First-principles data

compound  space group  system  method  remark  energy of formation [eV/atom]
Au3Ga  Pnma, #62  -  DFT-LDA  doubtful: it includes the strain energy of another functional's geometry  -0.1
RuSi3O8  Immm, #71  -  MS2  doubtful: it includes the strain energy of another functional's geometry  -2.3
Ti3CrAl2C2  P3m1  -  RPA@r2SCAN  -  -0.6
OsRuFe2P4  Pm, #6  -  TM  doubtful: it includes the strain energy of another functional's geometry  -0.5
Au7Ge  Fm-3m, #225  -  DFT-LDA  doubtful: it includes the strain energy of another functional's geometry  0.0
TiNb4N5  C2/m  -  r2SCAN meta-GGA  -  -1.3
Cs2InCrBr6  Fm-3m, #225  -  PET-OMat-S (machine-learned potential)  not the ground state  -1.3
Mn2Ni5Co  P3m1, #156  -  r2SCAN meta-GGA  -  0.0
Hf4NbC4  I4/m, #87  -  OFR2  doubtful: it includes the strain energy of another functional's geometry  -1.0
LiGaS2  I-42d, #122  -  DFT (PBEsol)  -  -1.0
InBiS2  R-3m  -  DFT (PBEsol)  -  -0.4
TiWPt2Si2  P2_1/m, #11  -  r2SCAN meta-GGA  -  -0.7
Mg2AgGaTe3Se  Cm, #8  -  SevenNet-0 (machine-learned potential)  -  -0.7
ordered RbTa0.25Nb0.75N2  P-4, #81  -  DFT (PBEsol)  -  -0.9
BaSrTiS4  P2_1/m, #11  -  PET-MAD-S 1.6 (machine-learned potential)  -  -2.1
Na2AlH5  P4/mmm, #123  -  mBEEF  -  -0.2
SrLaO4  C2/m, #12  C2/m-ordered, unlike-pair fraction 54%  DFT (PBEsol)  -  -2.4
K2SrZn2Se3S  P1  P1 order with 41% unlike pairs  HSE06 hybrid DFT  -  -1.3
Ru3Pt2PdNi6  Pmm2  -  SevenNet-l3i5 (machine-learned potential)  -  0.1
GdGaO3  Pm-3m, #221  -  HSE06 hybrid DFT  doubtful: it includes the strain energy of another functional's geometry  -2.6
Nd2InGa  P4/mmm  -  r2SCAN meta-GGA  -  -0.6
1T-HfSe2  P-3m1, #164  -  WC  doubtful: it includes the strain energy of another functional's geometry  -1.3
C22H12O4  P-1, #2  -  r2SCAN+rVV10  -  -0.1
In2AlSb3  C2/m, #12  -  PET-OMAD-S (machine-learned potential)  -  0.0
TiCu7  P-6m2, #187  -  r2SCAN meta-GGA  -  0.0
ordered In0.5Al0.5Sb0.25As0.75  P3m1, #156  -  DFT (PBEsol)  -  -0.2
PbCd2Se3  C2/c, #15  -  PET-OMAD-S (machine-learned potential)  -  -0.5
Sc4In3N7  I4/mmm  I4/mmm order with 19% unlike pairs  DFT (PBEsol)  -  -1.1
NbMo3S7Se  P3m1  -  r2SCAN meta-GGA  doubtful: it includes the strain energy of another functional's geometry  -1.0
AcAgSeO6  P312, #149  -  rMS-RPBEl  -  -1.0
Ni5Co2Pt4  Cm, #8  -  r2SCAN meta-GGA  -  -0.1
MgGeSe2  P4/mmm, #123  -  HSE06 hybrid DFT  -  -0.8